DFT results

According to r2SCAN, the Cu adatom on Al/Cu-terminated θ-CuAl2(101) (top atoms rearranged into the most stable geometry found in the bulk-terminated surface cell) (remark: this method missed its lab check on pure metals' adatoms; its lowest form is Cu on Al's site plus Al adatom; a lower path may exist; this form of the face wouldn't be stable in equilibrium; the path runs obliquely to this direction) has an activation energy for migration along [1̄1̄1] of 1.16 eV, an activation energy for diffusion along [1̄1̄1] (formation + migration), stoichiometric crystal at 300 °C of 1.36 eV, a migration barrier along [1̄1̄1] relative to the lowest metastable state on the path of 0.85 eV, an activation energy for migration across [1̄1̄1] of 1.16 eV, an activation energy Q for diffusion transverse to [1̄1̄1], formation plus migration, at exact stoichiometry and 300 °C of 1.36 eV and a migration barrier across [1̄1̄1] relative to the lowest metastable state on the path of 0.85 eV.

According to PBEsol, V_Ga-mediated B_Ga diffusion in beta-Ga₂O₃ (C2/m, monoclinic) (path: the lowest for long-range travel along one line, charge -3) (remark: not checked against measurements) has an E_m of 2.01 eV.

According to PBEsol on r2SCAN geometries, vacancy-mediated migration of Na in Ir (Fm3̄m, cubic) (Ir-site substitutional–vacancy pair, vacancy also on the Ir site) (remark: not checked against measurements) has a migration barrier in all three dimensions of 2.62 eV, a maximum saddle-point energy of the dopant-moving jumps, with the lowest dopant–vacancy pair as zero of 0.62 eV and a vacancy–solute binding energy, positive for attraction of 0.00 eV.

At the RPBE on r2SCAN geometries level, Ge migration by the vacancy mechanism in TaC (Fm-3m) (on C's site, paired with a vacancy of C) (remark: not checked against measurements; activation energies built on it missed their lab check) shows a migration barrier in all three dimensions of 3.52 eV and a maximum saddle-point energy of the dopant-moving jumps, with the lowest dopant–vacancy pair as zero of 3.52 eV.

According to PBEsol on r2SCAN geometries, vacancy-mediated migration of Ru in W (Pm3̄n, cubic) (W-site substitutional–vacancy pair, vacancy also on the W site) (remark: not checked against measurements) has a migration barrier in all three dimensions of 3.04 eV, a maximum saddle-point energy of the dopant-moving jumps, with the lowest dopant–vacancy pair as zero of 3.04 eV and a vacancy–solute binding energy, positive for attraction of 0.16 eV.

According to r2SCAN, Co interstitial migration in N5 Ta4 (I4/m, tetragonal) (remark: not checked against measurements; a lower path may be missing) has a migration barrier in all three dimensions of 4.77 eV and a transition-state solution energy of Co, highest saddle, vs. elemental bulk Co of 6.55 eV.

According to PBEsol, P migration by the interstitial mechanism in zinc-blende GaAs (F-43m) (path: the lowest for long-range travel, charge -1) has an E_m of 0.77 eV.

At the PBEsol level, diffusion of the Si vacancy along the coincidence interface of tetragonal MoSi2(110) with β-Si3N4(0001) (lattices matched 3:1 by surface cells, in-plane rotation 29.9°, Si₃N₄ lattice strained to fit by 3.1% and 2.8%) (remark: the same calculation in r2SCAN missed its lab check; an idealized interface) shows a migration energy barrier in the [1̄11] direction of 1.05 eV, an E_m (in-plane, ⊥ [1̄11]) of 1.05 eV, a minimum migration barrier over directions, relative to the bulk value of 0.47 eV and a migration barrier in the easiest direction minus the bulk's, plus the segregation energy of -0.02 eV.

At the PBEsol level, diffusion of the Al vacancy along the coincidence interface of IrAl(110) with Ta-terminated WC-type TaN(0001) (matched at 9:16 surface cells, rotated by 5.9°, TaN strained by -0.4% and -4.2%) (remark: the same calculation in r2SCAN missed its lab check; an idealized interface) shows a migration energy barrier in the [001] direction of 1.92 eV, a migration energy barrier in the [11̄0] direction of 1.92 eV, a minimum migration barrier over directions, relative to the bulk value of -0.54 eV and a migration barrier in the easiest direction minus the bulk's, plus the segregation energy of 0.34 eV.

According to PBEsol, Pd interstitial migration in 2H-AlN (path: the lowest for long-range travel within one plane, charge 0) (remark: not checked against measurements) has an E_m of 1.05 eV, a migration volume (positive if pressure raises the barrier) of 3.1 Å^3, a biaxial strain sensitivity of the activation energy for migration, (001) plane, tension positive of -20 meV/%, a min. dE_m/dε over orientations (uniaxial stress ∥ [100], tensile ε > 0) of -16 meV/% and a highest change in migration barrier per unit tensile strain over all orientations, uniaxial stress along [100] of -2 meV/%.

According to r2SCAN, vacancy-mediated migration of Ga in Al3 Sc1 (Pm3̄m, cubic) (Al-site substitutional–vacancy pair, vacancy also on the Al site) (remark: not checked against measurements; activation energies built on it missed their lab check) has a migration barrier in all three dimensions of 1.13 eV and a maximum saddle-point energy of the dopant-moving jumps, with the lowest dopant–vacancy pair as zero of 0.88 eV.

According to RPBE on r2SCAN geometries, vacancy-mediated migration of Mg in Si2 Ti1 (Fddd, orthorhombic) (replacing silicon, with a silicon-site vacancy as its partner, axes labelled in order of increasing length a, b, c) (remark: not checked against measurements; activation energies built on it missed their lab check) has a migration barrier in all three dimensions of 1.03 eV and a maximum saddle-point energy of the dopant-moving jumps, with the lowest dopant–vacancy pair as zero of 0.26 eV.

According to r2SCAN, an Al monovacancy (V_Al) in Al8 Mo3 (C2/m, monoclinic) (lattice parameter β = 101 deg) (remark: this method missed its lab check on diffusion in compounds; the path runs obliquely to this direction) has a c-axis migration barrier of 1.15 eV and a defect formation energy plus migration barrier along the c axis, stoichiometric crystal at 300 °C of 3.28 eV.

At the RPBE level, an Al self-interstitial (Alᵢ) in Al2 Ti1 (Cmmm, orthorhombic) (with lattice parameters ordered a < b) (remark: the same calculation in r2SCAN missed its lab check on diffusion in compounds) shows a migration barrier along the a axis of 0.05 eV, a total activation enthalpy of diffusion along [100], ΔH_f + ΔH_m, at stoichiometry and 300 °C of 3.66 eV, a migration barrier along b of 1.70 eV, a b-axis diffusion activation energy, E_f + E_m, stoichiometric crystal at 300 °C of 5.30 eV, a c-axis migration barrier of 0.06 eV and a defect formation energy plus migration barrier along the c axis, stoichiometric crystal at 300 °C of 3.66 eV.

According to r2SCAN, V migration by the interstitial mechanism in diamond-cubic Ge (Fd-3m) (path: the lowest for long-range travel, charge +2) has an E_m of 1.00 eV.

According to r2SCAN, diffusion of the Ir vacancy along the Σ3 (111)[1-10] symmetric tilt grain boundary in CsCl-type IrAl (remark: not checked against measurements) has a migration energy barrier in the [11̄0] direction of 2.00 eV, a migration energy barrier in the [112̄] direction of 2.00 eV, a minimum migration barrier over directions, relative to the bulk value of -2.77 eV and a migration barrier in the easiest direction minus the bulk's, plus the segregation energy of -1.55 eV.